Calculations on AgMo2O2(PO4)(P2O7) (space group P21/c) with r²SCAN+U yield a magnetic moment of 0.00 μB/atom.

Calculations on SiAs2Se7 (space group P-1) with r²SCAN+rVV10 yield a magnetic moment of 0.00 μB/atom.

Calculations on CoSnF7 (space group Imma) with r²SCAN+U+rVV10 yield a magnetic moment of 0.00 μB/atom.

Calculations on Mg2SnMoSe6 (space group P1) with r²SCAN+rVV10 yield a magnetic moment of 0.00 μB/atom.

With r²SCAN+U, we obtain for CoIrO3 (space group P63/mmc) (remark: the magnetic order is undecided) a magnetic moment of 0.00 μB/atom.

Calculations on Pt3AlO2 (space group P3m1) with r²SCAN yield a magnetic moment of 0.00 μB/atom.

With r²SCAN, we obtain for ScZrN (space group R3m) a magnetic moment of 0.03 μB/atom.

With r²SCAN+U, we obtain for Ti2NbO5 (space group C2) a magnetic moment of 0.00 μB/atom.

With r²SCAN+rVV10, we obtain for AgGaNb2S5 (space group P3m1) a magnetic moment of 0.00 μB/atom.

With r²SCAN, we obtain for InAlO (space group P21/m) a magnetic moment of 0.00 μB/atom.

Calculations on ScNb3B8 (space group P6/mmm) with r²SCAN yield a magnetic moment of 0.00 μB/atom.

With r²SCAN+U, we obtain for SrMnO2 (space group Pnma) a magnetic moment of 0.00 μB/atom.

With r²SCAN, we obtain for CrRu2Rh2 (space group Cmcm) a magnetic moment of 0.00 μB/atom.

Calculations on Sc2In2N3 (space group P3m1) with r²SCAN yield a magnetic moment of 0.00 μB/atom.

Calculations on Au4ZrO4 (space group R-3m) with r²SCAN yield a magnetic moment of 0.00 μB/atom.

With r²SCAN, we obtain for Na2Ba2GaGe2 (space group C2/m) a magnetic moment of 0.00 μB/atom.

Calculations on MnTcF6 (space group P2/c) with r²SCAN+U yield a magnetic moment of 0.00 μB/atom.

Calculations on CoInIrS4 (space group Cm) with r²SCAN+rVV10 yield a magnetic moment of 0.14 μB/atom.

Calculations on NaZnBi (space group P63mc) with r²SCAN+rVV10 yield a magnetic moment of 0.00 μB/atom.

With r²SCAN, we obtain for Mg2MnRuN4 (space group P1) a magnetic moment of 0.00 μB/atom.

With r²SCAN+rVV10, we obtain for NiTiB6N6F6 (space group P-3) (remark: the magnetic order is undecided) a magnetic moment of 0.10 μB/atom.

Calculations on Ti5Te6 (space group C2/m) with r²SCAN+rVV10 (remark: the magnetic order is undecided) yield a magnetic moment of 0.00 μB/atom.

With HSE, we obtain for CaRu2O5 (space group P42/mnm) a magnetic moment of 0.00 μB/atom.

Calculations on ZrVFe4 (space group F-43m) with r²SCAN yield a magnetic moment of 0.98 μB/atom.

Calculations on Mg3O2Se (space group Cmc21) with r²SCAN+rVV10 yield a magnetic moment of 0.00 μB/atom.

With r²SCAN, we obtain for CaPd5C3 (space group P-1) (remark: the magnetic order is undecided) a magnetic moment of 0.03 μB/atom.

Calculations on Ti2AsF (space group Cmcm) with r²SCAN+rVV10 (remark: the magnetic order is undecided) yield a magnetic moment of 0.00 μB/atom.

With r²SCAN, we obtain for Sr5P3 (space group R-3m) (remark: the magnetic order is undecided) a magnetic moment of 0.10 μB/atom.

Calculations on Pt (space group Fm-3m) with r²SCAN yield a magnetic moment of 0.00 μB/atom.

With r²SCAN, we obtain for SrZnGa2S5 (space group Pca21) a magnetic moment of 0.00 μB/atom.

With r²SCAN+rVV10, we obtain for LaHf3As4 (space group Pmmn) a magnetic moment of 0.00 μB/atom.

With r²SCAN, we obtain for SrPtAs2O5 (space group Cm) a magnetic moment of 0.00 μB/atom.